formula, space group, functional, result
yttrium carbodiimide, R-3c, r2SCAN, m_e* (DOS) 5.2 m₀; conduction-band effective DOS at 300 K 3e+20 per cm³; E_CB2 − E_CB1 0.00 eV; effective mass (holes) 2.9 m₀; density of states effective mass of holes 12 m₀; effective density of states in the valence band at 300 K 1.1e+21 per cm³
Ba6Rh2PBr3, C2/m, r2SCAN+rVV10, m_e* (DOS) 1.7 m₀; conduction-band effective DOS at 300 K 5.6e+19 per cm³; E_CB2 − E_CB1 0.43 eV; effective mass (holes) 3.0 m₀; density of states effective mass of holes 4.3 m₀; effective density of states in the valence band at 300 K 2.2e+20 per cm³
CeZn3As3, Ama2, r2SCAN, m_e* (DOS) 1.0 m₀; conduction-band effective DOS at 300 K 2.7e+19 per cm³; separation between the lowest conduction band and the next one of the same spin 0.00 eV; effective mass (holes) 38 m₀; density of states effective mass of holes 15 m₀; effective density of states in the valence band at 300 K 1.5e+21 per cm³
CsCeSiSe4, P212121, r2SCAN+rVV10, m_e* (DOS) 16 m₀; conduction-band effective DOS at 300 K 1.6e+21 per cm³; separation between the lowest conduction band and the next one of the same spin 0.00 eV; separation between E_c↑ and E_c↓ 0.69 eV; density of states effective mass of holes 14 m₀; effective density of states in the valence band at 300 K 1.3e+21 per cm³
C4H17N8O4PS2, P-1, r2SCAN+rVV10, m_e* (DOS) 6.3 m₀; conduction-band effective DOS at 300 K 3.9e+20 per cm³; E_CB2 − E_CB1 0.11 eV; effective mass (holes) 18 m₀; density of states effective mass of holes 9.9 m₀; effective density of states in the valence band at 300 K 7.8e+20 per cm³
Li2CuMgF6, P1, r2SCAN, m_e* (DOS) 20 m₀; conduction-band effective DOS at 300 K 2.2e+21 per cm³; separation between the lowest conduction band and the next one of the same spin 3.81 eV; separation between E_c↑ and E_c↓ 3.82 eV; density of states effective mass of holes 21 m₀; effective density of states in the valence band at 300 K 2.4e+21 per cm³
Ag2MgMnCl6, R3, r2SCAN+U, m_e* (DOS) 0.35 m₀; conduction-band effective DOS at 300 K 5.3e+18 per cm³; separation between the lowest conduction band and the next one of the same spin 0.74 eV; effective mass (holes) 4.6 m₀; density of states effective mass of holes 6.2 m₀; effective density of states in the valence band at 300 K 3.9e+20 per cm³
RbCeMgTe3, Cmcm, r2SCAN+rVV10, m_e* (DOS) 21 m₀; conduction-band effective DOS at 300 K 2.4e+21 per cm³; separation between the lowest conduction band and the next one of the same spin 0.00 eV; density of states effective mass of holes 28 m₀; effective density of states in the valence band at 300 K 3.8e+21 per cm³; energy separation to the next valence band of the same spin 0.00 eV
K2Al2O(PO4)2, P-1, r2SCAN, m_e* (DOS) 0.52 m₀; conduction-band effective DOS at 300 K 9.3e+18 per cm³; E_CB2 − E_CB1 2.47 eV; effective mass (holes) 5.4 m₀; density of states effective mass of holes 4.9 m₀; effective density of states in the valence band at 300 K 2.7e+20 per cm³
C13H15NO4, P-1, r2SCAN+rVV10, m_e* (DOS) 9.6 m₀; conduction-band effective DOS at 300 K 7.5e+20 per cm³; E_CB2 − E_CB1 0.01 eV; effective mass (holes) 4.7 m₀; density of states effective mass of holes 5.4 m₀; effective density of states in the valence band at 300 K 3.2e+20 per cm³
ordered Na0.5Li0.5ScF4, Cmmm, r2SCAN, m_e* (DOS) 5.9 m₀; conduction-band effective DOS at 300 K 3.6e+20 per cm³; E_CB2 − E_CB1 0.41 eV; effective mass (holes) 5.8 m₀; density of states effective mass of holes 5.8 m₀; effective density of states in the valence band at 300 K 3.5e+20 per cm³
K3CrPu2Te6, C2/m, r2SCAN+rVV10, m_e* (DOS) 5.0 m₀; conduction-band effective DOS at 300 K 2.8e+20 per cm³; separation between the lowest conduction band and the next one of the same spin 0.00 eV; separation between E_c↑ and E_c↓ 1.19 eV; effective mass (holes) 0.39 m₀; density of states effective mass of holes 0.37 m₀
KCdZnBr5, C2/c, r2SCAN+rVV10, m_e* (DOS) 0.38 m₀; conduction-band effective DOS at 300 K 5.8e+18 per cm³; E_CB2 − E_CB1 1.50 eV; effective mass (holes) 3.2 m₀; density of states effective mass of holes 6.0 m₀; effective density of states in the valence band at 300 K 3.7e+20 per cm³
C8H18Cl2N6O4Pt, P-1, r2SCAN+rVV10, m_e* (DOS) 12 m₀; conduction-band effective DOS at 300 K 9.9e+20 per cm³; E_CB2 − E_CB1 0.36 eV; effective mass (holes) 4.5 m₀; density of states effective mass of holes 6.2 m₀; effective density of states in the valence band at 300 K 3.9e+20 per cm³
Ca5As4P4, C2/m, r2SCAN, m_e* (DOS) 1.1 m₀; conduction-band effective DOS at 300 K 3e+19 per cm³; E_CB2 − E_CB1 0.31 eV; effective mass (holes) 0.70 m₀; density of states effective mass of holes 1.3 m₀; effective density of states in the valence band at 300 K 3.7e+19 per cm³
TlTa3O6(SeO3)2, P-3m1, r2SCAN, m_e* (DOS) 2.2 m₀; conduction-band effective DOS at 300 K 8.4e+19 per cm³; E_CB2 − E_CB1 0.14 eV; effective mass (holes) 3.0 m₀; density of states effective mass of holes 3.9 m₀; effective density of states in the valence band at 300 K 1.9e+20 per cm³
Gd2MgO2Se2, P42/nmc, r2SCAN, m_e* (DOS) 2.2 m₀; conduction-band effective DOS at 300 K 8.4e+19 per cm³; separation between the lowest conduction band and the next one of the same spin 0.00 eV; effective mass (holes) 0.95 m₀; density of states effective mass of holes 5.0 m₀; effective density of states in the valence band at 300 K 2.8e+20 per cm³
Ba3Rh2MoO9, P63/mmc, r2SCAN, m_e* (DOS) 18 m₀; conduction-band effective DOS at 300 K 1.9e+21 per cm³; E_CB2 − E_CB1 0.00 eV; effective mass (holes) 3.3 m₀; density of states effective mass of holes 6.6 m₀; effective density of states in the valence band at 300 K 4.3e+20 per cm³
La(SeO3)2, P21/c, r2SCAN, m_e* (DOS) 11 m₀; conduction-band effective DOS at 300 K 8.8e+20 per cm³; separation between the lowest conduction band and the next one of the same spin 0.00 eV; effective mass (holes) 6.2 m₀; density of states effective mass of holes 7.2 m₀; effective density of states in the valence band at 300 K 4.8e+20 per cm³
Li2NiGe3O8, P4332, r2SCAN+U, m_e* (DOS) 0.26 m₀; conduction-band effective DOS at 300 K 3.4e+18 per cm³; separation between the lowest conduction band and the next one of the same spin 0.63 eV; separation between E_c↑ and E_c↓ 0.07 eV; effective mass (holes) 35 m₀; density of states effective mass of holes 20 m₀
CdInPuCl6, P-31c, r2SCAN+rVV10, m_e* (DOS) 15 m₀; conduction-band effective DOS at 300 K 1.4e+21 per cm³; separation between the lowest conduction band and the next one of the same spin 0.00 eV; separation between E_c↑ and E_c↓ 1.48 eV; density of states effective mass of holes 21 m₀; effective density of states in the valence band at 300 K 2.5e+21 per cm³
C44H22F4N4, P-1, r2SCAN+rVV10, m_e* (DOS) 2.8 m₀; conduction-band effective DOS at 300 K 1.2e+20 per cm³; E_CB2 − E_CB1 2.14 eV; effective mass (holes) 2.4 m₀; density of states effective mass of holes 4.1 m₀; effective density of states in the valence band at 300 K 2e+20 per cm³
SrLaZnRuO6, Pc, r2SCAN, m_e* (DOS) 12 m₀; conduction-band effective DOS at 300 K 1.1e+21 per cm³; separation between the lowest conduction band and the next one of the same spin 0.00 eV; effective mass (holes) 12 m₀; density of states effective mass of holes 15 m₀; effective density of states in the valence band at 300 K 1.4e+21 per cm³
C11H12AgBrN2, P-1, r2SCAN+rVV10, m_e* (DOS) 7.7 m₀; conduction-band effective DOS at 300 K 5.4e+20 per cm³; E_CB2 − E_CB1 0.29 eV; effective mass (holes) 1.7 m₀; density of states effective mass of holes 3.4 m₀; effective density of states in the valence band at 300 K 1.6e+20 per cm³